Relaxed structures from a DFT study of the aqueous oxidation of the Ge-Ge bond of Ge(OGeH3)2(GeH3)-GeH3 (a cluster model of germanium under its native oxide) by H2O2; 3 further explicit waters, multistep oxidation

They can include metastable forms and fragments. Learned potentials proposed many of the starting structures.

The reactants' complex (5 Ge, 20 H and 7 O atoms, singlet), relaxed in B3LYP-D4 in a continuum of water:
32
pbc="F F F"
Ge 2.445 1.018 -1.398
O 0.959 1.205 -0.349
Ge -0.766 0.802 -0.749
Ge -2.192 2.162 0.703
O -0.874 -0.936 -0.162
Ge -2.257 -2.086 -0.51
Ge -1.127 0.825 -3.178
O 1.721 1.317 2.18
O 0.494 1.475 2.924
O 2.406 -1.458 2.266
O 1.501 -2.327 -0.211
O -0.401 -1.035 2.578
H 3.559 0.629 -0.418
H 2.691 2.382 -2.061
H 2.143 -0.081 -2.428
H -2.558 1.367 1.968
H -3.48 2.507 -0.071
H -1.465 3.464 1.083
H -1.795 -3.41 0.108
H -3.507 -1.512 0.174
H -2.416 -2.156 -2.037
H -0.539 -0.443 -3.823
H -0.447 2.073 -3.77
H -2.641 0.887 -3.447
H 1.409 1.329 1.227
H 0.087 0.563 2.862
H 2.305 -0.483 2.248
H 2.2 -1.745 1.346
H 1.981 -2.105 -1.022
H 0.663 -1.805 -0.259
H -0.602 -1.006 1.613
H 0.502 -1.413 2.614

The products' complex (5 Ge, 20 H and 7 O atoms, singlet), relaxed in B3LYP-D4 in a continuum of water:
32
pbc="F F F"
Ge -1.557 -0.104 2.962
O -0.56 -0.631 1.523
Ge 0.843 0.233 0.812
Ge 2.167 1.581 2.354
O 1.746 -1.087 0.006
Ge 3.374 -0.934 -0.814
Ge -1.109 2.469 -0.482
O -2.846 -0.347 -2.393
O 0.18 1.18 -0.57
O -2.184 -2.025 -0.25
O -0.133 -0.288 -2.884
O 0.172 -2.766 -1.546
H -1.072 1.297 3.365
H -3.009 -0.108 2.467
H -1.305 -1.149 4.059
H 3.548 1.774 1.711
H 1.459 2.929 2.545
H 2.28 0.824 3.684
H 3.362 -2.047 -1.868
H 3.456 0.471 -1.43
H 4.442 -1.154 0.268
H -0.519 3.657 0.294
H -2.329 1.867 0.232
H -1.392 2.803 -1.952
H -1.897 -0.254 -2.658
H 0.058 0.26 -2.087
H -1.637 -1.492 0.371
H -2.49 -1.388 -0.935
H 0.019 -1.206 -2.567
H -3.126 0.548 -2.147
H -0.711 -2.651 -1.124
H 0.768 -2.261 -0.947

An intermediate (5 Ge, 20 H and 7 O atoms, singlet), relaxed in B3LYP-D4 in a continuum of water:
32
pbc="F F F"
Ge 2.201 -1.789 0.49
O 1.202 -0.731 -0.622
Ge 0.28 0.772 0.056
Ge 1.893 2.276 1.12
O -0.258 -0.402 1.518
Ge -0.65 0.056 3.211
Ge -2.053 1.446 -0.342
O 1.919 1.121 -2.385
O 0.601 1.476 -1.865
O -1.811 -2.209 0.327
O -0.963 0.008 -3.438
O -0.53 -2.002 -1.898
H 3.33 -2.295 -0.426
H 2.737 -0.907 1.623
H 1.321 -2.943 0.985
H 3.265 2.171 0.423
H 1.394 3.73 0.994
H 2.078 1.949 2.615
H -1.97 -0.655 3.571
H 0.501 -0.427 4.115
H -0.805 1.587 3.302
H -2.642 1.897 1.012
H -2.907 0.271 -0.859
H -2.191 2.616 -1.34
H 2.037 0.243 -1.954
H -1.851 0.395 -3.443
H -1.257 -1.542 0.837
H -2.707 -1.84 0.324
H -0.862 -1.27 -2.534
H -0.4 0.634 -2.885
H -1.18 -2.111 -1.114
H 0.279 -1.526 -1.419

An intermediate (5 Ge, 20 H and 7 O atoms, singlet), relaxed in B3LYP-D4 in a continuum of water:
32
pbc="F F F"
Ge 2.209 -1.732 0.336
O 1.155 -0.627 -0.658
Ge 0.363 0.928 -0.111
Ge 1.813 2.209 1.389
O -0.306 -0.507 1.71
Ge -0.982 -0.023 3.34
Ge -2.046 1.304 -0.347
O 2.101 1.354 -2.276
O 0.757 1.706 -1.847
O -1.755 -2.394 0.375
O -0.896 0.44 -3.669
O -0.681 -1.948 -2.143
H 3.302 -2.173 -0.654
H 2.787 -0.926 1.507
H 1.35 -2.917 0.795
H 3.218 2.316 0.767
H 1.213 3.621 1.533
H 1.91 1.552 2.775
H -2.409 -0.584 3.413
H -0.052 -0.637 4.398
H -0.943 1.51 3.359
H -2.623 1.611 1.046
H -2.751 0.077 -0.942
H -2.266 2.519 -1.268
H 2.142 0.408 -2.011
H -0.28 0.927 -3.068
H -0.843 -1.222 1.278
H -2.693 -2.158 0.43
H -0.94 -1.216 -2.744
H -0.416 0.356 -4.506
H -1.507 -2.233 -0.568
H 0.067 -1.541 -1.64
